Task: estimate the r²SCAN+rVV10 result for the reaction Ru(EtCp)2 → C14H17Ru* + H* (by C-H scission; Ru(EtCp)2 = bis(ethylcyclopentadienyl)ruthenium) at a full inhibitor layer of trimethylamine (bound by NMe3 → C3H8N* + ½ H2; 3.2 per nm²) on clean Ru(0001) (slab cell with a surface area of 1.57 nm²) (remark: an unconfirmed saddle).
Answer: QTAIM charge of the reacting Ru atom at the transition state 0.07 e, QTAIM charge of the reacting C atom at the transition state -0.15 e and QTAIM charge of the reacting H atom at the transition state -0.04 e